First-principles data

r2SCAN meta-GGA gives Be on Al's site in zinc-blende AlAs (F-43m) (charge -1) (remark: such values missed their lab check; one k-point can split like atoms by about 0.3 eV) a mean initial-state As 3d binding energy shift of 4 atoms at 2.3 Å from the defect centre, relative to the pristine crystal of -0.58 eV.

r2SCAN meta-GGA gives an arsenic-on-gallium antisite next to gallium-site magnesium (AsGa–MgGa) in zinc-blende GaAs (q = +1) (remark: such values missed their lab check; one k-point can split like atoms by about 0.3 eV) an initial-state As 3d core-level binding energy shift relative to the pristine crystal for an atom 1.5 Å from the defect center of 0.60 eV, an initial-state As 3d core-level binding energy shift relative to the pristine crystal for an atom 2.0 Å from the defect center of 2.41 eV, an initial-state ΔEB(As 3d) w.r.t. perfect crystal (avg. of 2 atoms at r = 3.2 Å from defect center, lower-valued of 2 site types at this r) of -0.35 eV, a mean As 3d BE shift vs. defect-free bulk in the initial-state approximation (2 atoms 3.2 Å from the defect centre, higher-valued of 2 groups at this distance) of 1.01 eV, an initial-state As 3d ΔBE referenced to the defect-free host (1 atom, distance to defect center 4.3 Å, algebraic minimum over 2 nonequivalent sites at that distance) of -0.38 eV and an initial-state As 3d core-level binding energy shift relative to the pristine crystal for an atom 4.3 Å from the defect center (higher value of 2 inequivalent site types at that distance) of 1.01 eV.